Simulation summary

r2SCAN+rVV10 gives a surface Si atom (bonded to 4 Ni and Si, and to O of the adsorbate; 0.1 Å above the adsorbate-free surface's top heavy atom) beside intact adsorbed CF3COOH on bare NiSi(010), in the setting Pnma, whose b is the shortest axis (coverage 0.89 per nm²) (remark: the thin slab distorts; the surface is metastable, as it has a lower form; at best metastable, as a reacted form is lower) a shortest Si–Ni bond length of 2.28 Å, a longest Si-Ni bond distance of 2.43 Å, a r(Si-Si) of 2.47 Å and a Si(surface)-O(adsorbate) bond distance of 1.69 Å.